formula & symmetry & system & method & remark & heat of formation [eV per atom] \\
\hline
PbMg2Se2Te & Cmc21 & - & SevenNet-0 (machine-learned potential) & - & -0.9 \\
Ni2As & Fm-3m & - & r2SCAN+rVV10 & - & -0.2 \\
BaIn4Ge2 & P42/mnm & - & DFT-PBEsol & - & -0.2 \\
In5AsSb4 & I-4 & - & DFT-r2SCAN & - & -0.3 \\
BiGaSn6 & P4/mmm & - & MACE-MPA-0 (machine-learned potential) & - & 0.1 \\
Li2SeI6 & R-3 & 2D sheet, 1 ML & rVV10 & - & -0.8 \\
InAu8 & I4/mmm & - & PET-MAD-S 1.6 (machine-learned potential) & - & -0.1 \\
InZn2AuLa & I-4m2 & - & DFT-r2SCAN & - & -0.5 \\
Ti2HfC2 & R-3m & - & SOGGA & doubtful: it includes the strain energy of another functional's geometry & -0.8 \\
Y5Ir2Sb & I4/mcm & - & vdW-DF-cx & doubtful: it includes the strain energy of another functional's geometry & -0.8 \\
GaAlLi2Se4 & Pc & - & DFT-PBEsol & - & -1.0 \\
MoNbW6Ta2 & Amm2 & - & PET-MAD-S 1.6 (machine-learned potential) & - & 0.0 \\
Al4N3P & Pm & - & DFT-r2SCAN & - & -1.2 \\
ZnPtSc & P-62m & - & PET-OMAD-S (machine-learned potential) & - & -0.9 \\
CuPt6Co5 & Cmmm & - & PET-OMat-S (machine-learned potential) & - & -0.1 \\
NbTa5S8 & Pm & - & DFT-PBEsol & - & -1.2 \\
Pt3Co & Pmmm & - & vdW-DF & doubtful: it includes the strain energy of another functional's geometry & 0.0 \\
Lu4Ba3O9 & R3 & - & MACE-MPA-0 (machine-learned potential) & - & -3.4 \\
HgZn2S3 & Cmc21 & - & r2SCAN+D3(BJ)-ATM+SOC & - & -0.8 \\
AgRhTe4 & P2/m & - & r2SCAN+SOC & doubtful: it includes the strain energy of another functional's geometry & -0.2 \\
Co4Rh7RuMo4 & Fmm2 & - & DFT-r2SCAN & doubtful: it includes the strain energy of another functional's geometry & 0.0 \\
Pd2LaMg & R-3m & - & DFT-HSE06 & doubtful: it includes the strain energy of another functional's geometry & -0.9 \\
Nb3Se2 & I4/mmm & - & rVV10 & - & -0.6 \\
NiRu3Zr2SiGe2 & Pm & - & LAK & doubtful: it includes the strain energy of another functional's geometry & -0.6 \\